DFT results

r²SCAN predicts that BaPb2Zr3O9 (#5) has an excess enthalpy over a mechanical mixture of Amm2 PbZrO3 and Amm2 BaZrO3 of 2.628 meV atom⁻¹.
r²SCAN predicts that Ba2PbZr3O9 (C2) has an excess enthalpy over a mechanical mixture of Amm2 PbZrO3 and Amm2 BaZrO3 of 3.707 meV atom⁻¹.